DFT results

germanium at a Σ = 17 (410)[001] symmetrical tilt boundary in an fcc copper bicrystal, 1 solute atom per 0.79 nm² / RPBE (remark: the same calculation in r2SCAN missed its lab check) / minimum segregation energy over all sites, relative to a substitutional site in bulk Cu (negative if bound): -0.31 eV
Mo segregant at the N-terminated Cu(111)/TiN(111) coincidence interface, area per solute 0.66 nm², supercell with 4:3 surface cells, rotation angle 30°, in-plane strains in TiN of -2.4% and -2.4% / r²SCAN (remark: not checked against measurements; an idealized interface, with no sites tried inside the TiN; the two sides sheared, so it depends on the coverage) / minimum segregation energy over all sites, relative to a substitutional site in bulk Cu (negative if bound): -1.62 eV
Y at the coincidence interface of Cu(111) with bcc Ta(110), substituting on the most open Cu site, one solute atom per 0.78 nm², matched at 14:10 surface cells, rotated by 10.2°, Ta strained by 3.1% and -2.7% / r²SCAN (remark: not checked against measurements; an idealized interface, with no sites tried inside the Ta) / segregation energy from substitutional solution in bulk copper (negative when the solute is bound): -0.07 eV
Mo at the Cu(111)/TaN(0001) coincidence interface with Ta-terminated WC-type TaN, substituting on the most compressed Cu site, one solute atom per 0.66 nm², matched at 4:3 surface cells, rotated by 30°, TaN strained by -0.6% and -0.6% / r²SCAN (remark: not checked against measurements; an idealized interface, with no sites tried inside the TaN) / segregation energy from substitutional solution in bulk copper (negative when the solute is bound): -0.27 eV
Ru at the coincidence interface of Cu(111) with O-terminated α-Al2O3(0001), one solute atom per 0.72 nm², matched at 13:4 surface cells, rotated by 13.9°, Al2O3 strained by -4.2% and -4.2% / GGA-PBEsol (remark: not checked against measurements; an idealized interface, with no sites tried inside the Al2O3) / minimum segregation energy over all sites, relative to a substitutional site in bulk Cu (negative if bound): -0.81 eV